Simulation summary

Within r2SCAN + spin-orbit coupling, electrons in HgInAsSe (R3m) (remark: The undoped crystal's own electrons and holes change the coefficient by 10 μV/K or more up to 10¹⁸ per cm³ at 300 K, up to 10¹⁸ at 600 K and up to 10¹⁹ at 900 K, and the second set's often at heavier doping and lower temperature too. Those values hang on the gap, and on giving electrons and holes the same relaxation time. r2SCAN can close a real gap) is found to have a peak τ-scaled power factor σS²/τ at 300 K of 0.70 ×10¹⁰ W/(m K² s), a peak τ-scaled power factor σS²/τ at 600 K of 2.0 ×10¹⁰ W/(m K² s) and a peak τ-scaled power factor σS²/τ at 900 K of 4.1 ×10¹⁰ W/(m K² s).
Free holes in BaScS2F (P4/mmm) was studied in r2SCAN + spin-orbit coupling, where its peak τ-scaled power factor σS²/τ at 300 K equals 5.3 ×10¹⁰ W/(m K² s), its peak τ-scaled power factor σS²/τ at 600 K equals 22 ×10¹⁰ W/(m K² s) and its peak τ-scaled power factor σS²/τ at 900 K equals 46 ×10¹⁰ W/(m K² s).
Within HSE06 + spin-orbit coupling, electrons in La2OS2 (P21/c) is found to have a peak τ-scaled power factor σS²/τ at 300 K of 13 ×10¹⁰ W/(m K² s), a peak τ-scaled power factor σS²/τ at 600 K of 25 ×10¹⁰ W/(m K² s) and a peak τ-scaled power factor σS²/τ at 900 K of 31 ×10¹⁰ W/(m K² s).
Within r2SCAN + spin-orbit coupling, CB electrons in Au4SnP10 (R3m) (remark: The undoped crystal's own electrons and holes change the coefficient by 10 μV/K or more up to 10²⁰ per cm³ at 300 K, up to 10²⁰ at 600 K and up to 10²⁰ at 900 K, and the second set's often at heavier doping and lower temperature too. Those values hang on the overlap, and on giving electrons and holes the same relaxation time. r2SCAN can close a real gap. HSE06 gives these bands no gap) is found to have a peak τ-scaled power factor σS²/τ at 300 K of 4.1 ×10¹⁰ W/(m K² s), a peak τ-scaled power factor σS²/τ at 600 K of 13 ×10¹⁰ W/(m K² s) and a peak τ-scaled power factor σS²/τ at 900 K of 23 ×10¹⁰ W/(m K² s).
Holes in Sr2P2O7 (Pnma) was studied in HSE06 + spin-orbit coupling, where its peak τ-scaled power factor σS²/τ at 300 K equals 7.7 ×10¹⁰ W/(m K² s), its peak τ-scaled power factor σS²/τ at 600 K equals 12 ×10¹⁰ W/(m K² s) and its peak τ-scaled power factor σS²/τ at 900 K equals 15 ×10¹⁰ W/(m K² s).
CB electrons in bismuth sulphate (Bi2(SO4)3) (R-3) was studied in HSE06 + spin-orbit coupling, where its peak τ-scaled power factor σS²/τ at 300 K equals 5.1 ×10¹⁰ W/(m K² s), its peak τ-scaled power factor σS²/τ at 600 K equals 4.9 ×10¹⁰ W/(m K² s) and its peak τ-scaled power factor σS²/τ at 900 K equals 4.2 ×10¹⁰ W/(m K² s).
Within HSE06 + spin-orbit coupling, CB electrons in ordered Mg0.25Hg0.5Cd0.25Te (I-42m) is found to have a peak τ-scaled power factor σS²/τ at 300 K of 1.1 ×10¹⁰ W/(m K² s), a peak τ-scaled power factor σS²/τ at 600 K of 3.0 ×10¹⁰ W/(m K² s) and a peak τ-scaled power factor σS²/τ at 900 K of 8.1 ×10¹⁰ W/(m K² s).
Within r2SCAN + spin-orbit coupling, free holes in Sr2La2O5 (Cmce) is found to have a peak τ-scaled power factor σS²/τ at 300 K of 11 ×10¹⁰ W/(m K² s), a peak τ-scaled power factor σS²/τ at 600 K of 22 ×10¹⁰ W/(m K² s) and a peak τ-scaled power factor σS²/τ at 900 K of 25 ×10¹⁰ W/(m K² s).
Within HSE06 + spin-orbit coupling, free holes in Ag3BiS3 (R3c) is found to have a peak τ-scaled power factor σS²/τ at 300 K of 3.0 ×10¹⁰ W/(m K² s), a peak τ-scaled power factor σS²/τ at 600 K of 8.2 ×10¹⁰ W/(m K² s) and a peak τ-scaled power factor σS²/τ at 900 K of 14 ×10¹⁰ W/(m K² s).
Holes in HfS2 (P63/mmc) was studied in HSE06 + spin-orbit coupling, where its peak τ-scaled power factor σS²/τ at 300 K equals 26 ×10¹⁰ W/(m K² s), its peak τ-scaled power factor σS²/τ at 600 K equals 50 ×10¹⁰ W/(m K² s) and its peak τ-scaled power factor σS²/τ at 900 K equals 70 ×10¹⁰ W/(m K² s).
CB electrons in Sr5Ge3 (I4/mcm) was studied in HSE06 + spin-orbit coupling, where its peak τ-scaled power factor σS²/τ at 300 K equals 3.4 ×10¹⁰ W/(m K² s), its peak τ-scaled power factor σS²/τ at 600 K equals 10 ×10¹⁰ W/(m K² s) and its peak τ-scaled power factor σS²/τ at 900 K equals 16 ×10¹⁰ W/(m K² s).
CB electrons in Pb2(C2O4)Cl2 (C2/m) was studied in r2SCAN + spin-orbit coupling, where its peak τ-scaled power factor σS²/τ at 300 K equals 13 ×10¹⁰ W/(m K² s), its peak τ-scaled power factor σS²/τ at 600 K equals 21 ×10¹⁰ W/(m K² s) and its peak τ-scaled power factor σS²/τ at 900 K equals 22 ×10¹⁰ W/(m K² s).
Within r2SCAN + spin-orbit coupling, CB electrons in stannous oxide (SnO) (Cmce) is found to have a peak τ-scaled power factor σS²/τ at 300 K of 11 ×10¹⁰ W/(m K² s), a peak τ-scaled power factor σS²/τ at 600 K of 32 ×10¹⁰ W/(m K² s) and a peak τ-scaled power factor σS²/τ at 900 K of 59 ×10¹⁰ W/(m K² s).
Free holes in Si2(CN2)N2 (Aea2) was studied in r2SCAN + spin-orbit coupling, where its peak τ-scaled power factor σS²/τ at 300 K equals 16 ×10¹⁰ W/(m K² s), its peak τ-scaled power factor σS²/τ at 600 K equals 27 ×10¹⁰ W/(m K² s) and its peak τ-scaled power factor σS²/τ at 900 K equals 31 ×10¹⁰ W/(m K² s).
Within HSE06 + spin-orbit coupling, free holes in monoclinic gallium sesquisulfide is found to have a peak τ-scaled power factor σS²/τ at 300 K of 10 ×10¹⁰ W/(m K² s), a peak τ-scaled power factor σS²/τ at 600 K of 22 ×10¹⁰ W/(m K² s) and a peak τ-scaled power factor σS²/τ at 900 K of 29 ×10¹⁰ W/(m K² s).
Within HSE06 + spin-orbit coupling, electrons in CdV2O6 (C2/m) is found to have a peak τ-scaled power factor σS²/τ at 300 K of 13 ×10¹⁰ W/(m K² s), a peak τ-scaled power factor σS²/τ at 600 K of 23 ×10¹⁰ W/(m K² s) and a peak τ-scaled power factor σS²/τ at 900 K of 29 ×10¹⁰ W/(m K² s).